{"formula": "calcium tin arsenide (Ca2Sn3As)", "sg": "Cm", "xc": "r2SCAN", "average distance from Sn to its 12 nearest neighbors [Å]": 3.408, "average distance from As to its 12 nearest neighbors [Å]": 3.441}